First-principles data

InTe in No. 187
functional: LDA (VWN)
remark: doubtful: it includes the strain energy of another functional's geometry
energy relative to the C2/m structure: -6.84 meV/atom